Computed values

Formula, Symmetry, System, Method, Result
monoclinic InNbP2I2, P2/m, pressure: 4.5 GPa, optB88-vdW, "near-Fermi-level density of states (DOS, window half-width ≈ 0.2 eV) 0.485 states/eV per atom"
NbWSSe3, P3m1, +1% biaxial strain in the (0001) plane, r2SCAN+D3(BJ), "near-Fermi-level density of states (DOS, window half-width ≈ 0.2 eV) 0.480 states/eV per atom; energy relative to the unstrained structure 2.822 meV/atom; ⟨σ∥⟩ (tension positive) 2.297 GPa"
tetragonal CeLaTa2S2, P4mm, -, PBE, "near-Fermi-level density of states (DOS, window half-width ≈ 0.2 eV) 1.304 states/eV per atom"
Re2VS4Se2, -, isolated sheet, PBEsol, "near-Fermi-level density of states (DOS, window half-width ≈ 0.2 eV) 0.406 states/eV per atom"
MoPt2-type VNi2, -, under biaxial strain of -0.75% in the (010) plane, PBE, "near-Fermi-level density of states (DOS, window half-width ≈ 0.2 eV) 0.834 states/eV per atom; average Fermi velocity 3.610 10⁵ m/s"
cubic BiTiO3, Pm-3m, pressure: 4 GPa, PBEsol, "near-Fermi-level density of states (DOS, window half-width ≈ 0.2 eV) 0.439 states/eV per atom"
PbRuS4, Cmmm, -, RPBE, "near-Fermi-level density of states (DOS, window half-width ≈ 0.2 eV) 0.987 states/eV per atom"
monoclinic HfTi2, C2/m, uniaxial strain ∥ [001]: -1.2%, LDA, "near-Fermi-level density of states (DOS, window half-width ≈ 0.2 eV) 1.162 states/eV per atom"